With transition-state theory on optB88-vdW//r2SCAN+rVV10, we obtain for the reaction [C4H9S]* + InMe3 → Me* + [C4H9S]InMe2 (InMe3 = trimethylindium) at a full inhibitor layer of butanethiol (bound by BuSH → C4H9S* + ½ H2; 5.6 per nm²), less one molecule per cell, on clean (100)-oriented TiN surface (10 Pa gas pressure, 1.78 nm² cell) (remark: not checked against measurements; from a constrained structure, not a true saddle; the products lie above the transition state; the reference layer relaxed to a lower form; the top may be a constrained point on the way into the layer; with estimated vibrations) a log10 of the reaction probability at 250 °C of -11.6.

With transition-state theory on rev-vdW-DF2//r2SCAN+rVV10, we obtain for the reaction Mn(EtCp)2 → C14H17Mn* + H* (by C-H scission; Mn(EtCp)2 = bis(ethylcyclopentadienyl)manganese) on clean (0001) surface of ruthenium (10 Pa gas pressure, 1.01 nm² cell) (remark: this method missed its lab check on sticking probabilities; crowded by its periodic images; the gas's spin state is unsure) a log10 of the reaction probability at 250 °C of 0.0.

Calculations on the reaction C4H9S* + H2 → BuSH + H* at a full inhibitor layer of butanethiol (bound by BuSH + OH* → C4H9S* + H2O; 5.7 per nm²) on w-CoO(0001) with a bridging OH density of 5.7 × 10¹⁴ cm⁻² (Co native oxide model) (10 Pa gas pressure, 1.40 nm² cell) with transition-state theory on HSE06-D3(BJ)//r2SCAN+rVV10 (remark: r2SCAN+rVV10 missed its lab check on layers' densities and losses; a higher saddle may lie on the way; an unconfirmed saddle; the reference surface relaxed to a lower form; the surface rearranged as it relaxed) yield a log10 of the reaction probability at 250 °C of -16.0.

Calculations on the reaction [C6H5N]H* + Hf(NEtMe)4 → [C6H5N]Hf(NEtMe)3* + HNEtMe (Hf(NEtMe)4 = tetrakis(ethylmethylamido)hafnium) at a full inhibitor layer of aniline (bound by aniline + OH* → C6H6N* + H2O; 4.2 per nm²), less one molecule per cell, on amorphous HfO2 with 6.7 OH per nm² (1.19 nm² cell, gas at 10 Pa) with transition-state theory on rev-vdW-DF2//r2SCAN+rVV10 (remark: not checked against measurements; one patch of a glass that a learned potential made; with estimated vibrations) yield a log10 of the reaction probability at 250 °C of -11.0.

Calculations on the reaction Mo(NMe2)3* + H2 → MoH(NMe2)2* + HNMe2 on methylated amorphous SiO2 (a model of SiOCH), with 2.8 Si-CH3 and 1.4 OH per nm², carrying the product of O-H* + Mo(NMe2)4 → O-Mo(NMe2)3* + HNMe2 (10 Pa gas pressure, 1.45 nm² cell) with transition-state theory on r2SCAN+rVV10 (remark: not checked against measurements; one patch of a glass that a learned potential made; the reference surface isn't in its lowest form; the reference surface relaxed to a lower form; the slab may have a lower form) yield a log10 of the reaction probability at 250 °C of -12.5.

Calculations on the reaction Ru(cymene)* + H2 → Ru(H2)* + cymene on amorphous MoO3 with 4.1 OH per nm² (a model of molybdenum's native oxide), carrying the product of Ru(cymene)(chd) → Ru(cymene)* + chd (10 Pa gas pressure, 1.46 nm² cell) with transition-state theory on optB88-vdW//r2SCAN+rVV10 (remark: not checked against measurements; a lower path may exist; from a constrained structure, not a true saddle; one patch of a glass that a learned potential made; the precursor's own reaction is doubtful; with estimated vibrations) yield a log10 of the reaction probability at 250 °C of -11.2.

Calculations on the reaction MoO2Cl2 → MoO2Cl* + Cl* at a full inhibitor layer of 1,3-diisopropylimidazol-2-ylidene (bound by IiPr → C9H15N2* + ½ H2; 2.0 per nm²), less one molecule per cell, on clean (110) surface of molybdenum (10 Pa gas pressure, 1.54 nm² cell) with transition-state theory on rev-vdW-DF2//r2SCAN+rVV10 (remark: not checked against measurements; an upper limit; with estimated vibrations) yield a log10 of the reaction probability at 400 °C of 0.0.

With transition-state theory on rev-vdW-DF2//r2SCAN+rVV10, we obtain for the reaction WOCl4 → WOCl3* + Cl* at a full inhibitor layer of (dimethylamino)trimethylsilane (bound by SiMe3(NMe2) → SiC5H14N* + ½ H2; 2.0 per nm²) on clean (110) surface of tungsten (10 Pa gas pressure, 1.48 nm² cell) (remark: not checked against measurements; from a constrained structure, not a true saddle; may include the layer's own decomposition; with estimated vibrations) a log10 of the reaction probability at 400 °C of 0.0.

Calculations on the reaction [C5H7O2]* + Ru(cymene)(chd) → [C5H7O2]Ru(cymene)* + chd (Ru(cymene)(chd) = (1,3-cyclohexadiene)(p-cymene)ruthenium) at a full inhibitor layer of acetylacetone (enol) (bound by Hacac + NH2* → C5H7O2* + NH3; 3.4 per nm²) on amorphous Si3N4 with 4.3 NH2 and 4.3 NH per nm² (1.16 nm² cell, gas at 10 Pa) with transition-state theory on HSE06-D3(BJ)//r2SCAN+rVV10 (remark: not checked against measurements; its edge-sharing tetrahedra may be unusually reactive; no saddle was found; one patch of a glass that a learned potential made; the products lie above the transition state; the slab has a lower form; with estimated vibrations) yield a log10 of the reaction probability at 250 °C of -24.8.

Calculations on the reaction Ru(acac)2(CO)2 → C12H13O6Ru* + H* (by C-H scission; Ru(acac)2(CO)2 = bis(acetylacetonato)dicarbonylruthenium) on bare Pt(111) (1.67 nm² cell, gas at 10 Pa) with transition-state theory on optB88-vdW//r2SCAN+rVV10 (remark: r2SCAN+rVV10 missed its lab check on sticking probabilities; its electronic state is in doubt) yield a log10 of the reaction probability at 250 °C of 0.0.

Calculations on the reaction Mo(CO)6 → MoC4O4* + CO* + CO* on clean tungsten-terminated WC(0001) (10 Pa gas pressure, 0.88 nm² cell) with transition-state theory on optB88-vdW//r2SCAN+rVV10 (remark: r2SCAN+rVV10 missed its lab check on sticking probabilities; a higher saddle may lie on the way; an upper limit; no saddle was found) yield a log10 of the reaction probability at 250 °C of 0.0.

With transition-state theory on r2SCAN+rVV10, we obtain for the reaction Hf(OtBu)4 → Hf(OtBu)3* + OtBu* (Hf(OtBu)4 = tetrakis(tert-butoxo)hafnium) on bare a-Al2O3 (10 Pa gas pressure, 1.11 nm² cell) (remark: this method missed its lab check on sticking probabilities; an upper limit; no saddle was found; one patch of a glass that a learned potential made) a log10 of the reaction probability at 250 °C of 0.0.

With transition-state theory on r2SCAN+rVV10, we obtain for the reaction [C3H9O3Si]* + MoCl5 → Cl* + [C3H9O3Si]MoCl4* at a full inhibitor layer of trimethoxy(propyl)silane (bound by Si(nPr)(OMe)3 → SiC6H15O3* + ½ H2; 1.4 per nm²), less one molecule per cell, on bare Co(0001) (1.47 nm² cell, gas at 10 Pa) (remark: not checked against measurements; a higher saddle may lie on the way; an upper limit; with estimated vibrations) a log10 of the reaction probability at 400 °C of 0.0.

With transition-state theory on optB88-vdW//r2SCAN+rVV10, we obtain for the reaction Ru(EtCp)2 → C14H17Ru* + H* (by C-H scission; Ru(EtCp)2 = bis(ethylcyclopentadienyl)ruthenium) at a full inhibitor layer of butanethiol (bound by BuSH → C4H9S* + ½ H2; 6.5 per nm²) on clean (110)-oriented NiAl surface (10 Pa gas pressure, 0.92 nm² cell) (remark: not checked against measurements; a surface atom is drawn up, over an unknown barrier; an inhibitor lifts off the surface, over an unknown barrier; from a constrained structure, not a true saddle; includes a rearrangement of the surface; its electronic state is in doubt; with estimated vibrations) a log10 of the reaction probability at 250 °C of -25.1.

Calculations on the reaction Mo(PhEt)2 → C16H19Mo* + H* (by C-H scission; Mo(PhEt)2 = bis(ethylbenzene)molybdenum) on bare Cu(111) (1.48 nm² cell, gas at 10 Pa) with transition-state theory on optB88-vdW//r2SCAN+rVV10 (remark: r2SCAN+rVV10 missed its lab check on sticking probabilities; a structure isn't fully relaxed; the path was followed in a higher electronic state; the saddle may be that of another motion; with estimated vibrations) yield a log10 of the reaction probability at 250 °C of -5.0.

With transition-state theory on rev-vdW-DF2//r2SCAN+rVV10, we obtain for the reaction Ru(cymene)(C6H7)* + H2 → Ru(C6H7)(H2)* + cymene (with the co-reactant's H-H bond parted) on Cu2O(100) with 5.6 bridging OH per nm² (a model of copper's native oxide), carrying the product of Ru(cymene)(chd) → C16H21Ru* + H* (by C-H scission, and then H2O leaves to the gas, taking the surface's OH with it) (10 Pa gas pressure, 1.43 nm² cell) (remark: not checked against measurements; a lower path may exist; from a constrained structure, not a true saddle; the precursor's own reaction is doubtful; with estimated vibrations) a log10 of the reaction probability at 250 °C of -16.5.

Calculations on the reaction O-H* + Ru(EtCp)(dmpd) → O-Ru(EtCp)* + Hdmpd (Ru(EtCp)(dmpd) = (2,4-dimethylpentadienyl)(ethylcyclopentadienyl)ruthenium) on amorphous TiO2 with 4.1 OH per nm² (1.46 nm² cell, gas at 10 Pa) with transition-state theory on HSE06-D3(BJ)//r2SCAN+rVV10 (remark: r2SCAN+rVV10 missed its lab check on sticking probabilities; a lower path may exist; one patch of a glass that a learned potential made) yield a log10 of the reaction probability at 250 °C of -1.6.

Calculations on the reaction N-H* + MoCl5 → N-MoCl4* + HCl on amorphous Si2N2O (1.7 NH2/nm², 3.4 OH/nm², 3.4 NH/nm²) (10 Pa gas pressure, 1.18 nm² cell) with transition-state theory on r2SCAN+rVV10 (remark: this method missed its lab check on sticking probabilities; its edge-sharing tetrahedra may be unusually reactive; one patch of a glass that a learned potential made; the slab has a lower form; with estimated vibrations) yield a log10 of the reaction probability at 250 °C of -0.7.

With transition-state theory on r2SCAN+rVV10, we obtain for the reaction [C2H5O]* + HfCl4 → Cl* + [C2H5O]HfCl3 at a full inhibitor layer of ethanol (bound by EtOH → C2H5O* + ½ H2; 7.8 per nm²), less one molecule per cell, on distorted cubic TaN(100), bare (10 Pa gas pressure, 1.54 nm² cell) (remark: not checked against measurements; a higher saddle may lie on the way; an unconfirmed saddle; the ideal slab's distortion is peculiar to this cell; with estimated vibrations) a log10 of the reaction probability at 250 °C of -26.3.